Computed values

- CrPaF6 in I4/mmm: r²SCAN+U field gradient Vzz (Cr) 10.9 ×10²¹ V/m², field gradient's asymmetry (Cr) 0.00, quadrupole coupling size (Cr) 39.7 MHz, highest NQR line (Cr) 19.9 MHz
- Cs2TcOF5 in I4mm: r2SCAN meta-GGA field gradient Vzz (Cs) -1.33 ×10²¹ V/m², field gradient's asymmetry (Cs) 0.12, quadrupole coupling size (Cs) 0.110 MHz, highest NQR line (Cs) 0.024 MHz, field gradient Vzz (Tc) 15.7 ×10²¹ V/m², field gradient's asymmetry (Tc) 0.07
- TlAcMn2O6 in Imm2: r²SCAN+U field gradient Vzz (Tl) -11.0 ×10²¹ V/m², field gradient's asymmetry (Tl) 0.23, field gradient Vzz (Mn) -0.08 ×10²¹ V/m², field gradient's asymmetry (Mn) 0.78, quadrupole coupling size (Mn) 0.602 MHz, highest NQR line (Mn) 0.165 MHz
- La3GaOS5 in Pnma: r2SCAN meta-GGA field gradient Vzz (Ga) -7.76 ×10²¹ V/m², field gradient's asymmetry (Ga) 0.49, quadrupole coupling size (Ga) 32.1 MHz, highest NQR line (Ga) 16.7 MHz, field gradient Vzz (O) 0.94 ×10²¹ V/m², field gradient's asymmetry (O) 0.08